r²SCAN gives CoMnO3 (space group R-3) a net magnetization of 0.00 Bohr magnetons per atom. When it is measured, the saturation moment per atom is 0.144 μB (ilmenite, extrapolated to 0 K and infinite field). r²SCAN predicts that TmCu4Ag intermetallic (space group No. 216) (remark: 4f moments left out) has a net magnetization of 0.00 Bohr magnetons per atom. r2SCAN+rVV10 gives CaZnS2 (space group Pmn21) a net magnetization of 0.00 Bohr magnetons per atom. HSE06 predicts that La3RhO6 (lanthanum rhodium oxide) (space group No. 148) has a net magnetization of 0.00 Bohr magnetons per atom. r2SCAN+rVV10 gives Hg2Cd2ZnSe5 (mercury cadmium zinc selenide) (space group No. 5) a net magnetization of 0.00 Bohr magnetons per atom. r2SCAN+rVV10 gives La3ZnCl3 (lanthanum zinc chloride) (space group No. 221) a net magnetization of 0.00 Bohr magnetons per atom. HSE06 gives C5N4 (space group No. 217) a net magnetization of 0.00 Bohr magnetons per atom. r2SCAN+rVV10 predicts that HgCdTeS (space group No. 160) has a net magnetization of 0.00 Bohr magnetons per atom. r2SCAN+rVV10 predicts that Li8Pr7Ge10 (space group Cmmm) (remark: 4f moments left out) has a net magnetization of 0.00 Bohr magnetons per atom. r²SCAN gives Mg2GeSiAs4 (space group No. 82) a net magnetization of 0.00 Bohr magnetons per atom. r²SCAN predicts that Fe2Pd5 intermetallic (space group No. 15) has a net magnetization of 1.18 Bohr magnetons per atom. optB86b-vdW gives Dy (space group P63/mmc) (remark: 4f moments left out) a net magnetization of 0.00 Bohr magnetons per atom. In the lab, Dy (hcp, P63/mmc) shows a saturation moment per atom of 10 μB (0 K).